Computed values

Task: estimate the transition-state theory on rev-vdW-DF2//r²SCAN+rVV10 (no better than guessing on published processes) result for the initial uptake of MoCl5 after the inhibitor (dimethylamino)trimethylsilane (100 Pa; a layer with a one-molecule gap in each cell wherever it stays, which leaves SiOCH with none) on bare Mo(110) versus methylated amorphous SiO2 (a model of SiOCH), with 2.8 Si-CH3 and 1.4 OH per nm² (precursor at 10 Pa) (remark: this method missed its lab check on sticking probabilities; first steps on ideal surfaces, not a film's selectivity; one patch of a glass that a learned potential made; the slab may have a lower form; this approach missed its lab check on selectivity; uptake on Mo(110) may be too high).
Answer: log10 of the relative uptake rate on Mo(110) versus SiOCH at 250 °C 4.2, log10 of the relative uptake rate on Mo(110) versus SiOCH at 400 °C 4.3 and log10 of the relative uptake rate on Mo(110) versus SiOCH at 550 °C 4.4